A freestanding sheet of SiBiTe₃ (#162) (2-layer-thick film) was studied in HSEsol, where its ionisation energy equals 5.51 eV.